Compound; Symmetry; Functional; Remark; ω_max(Γ) [cm^-1]
In4Al2P3Sb3; P3m1; r2SCAN; without LO-TO splitting; 426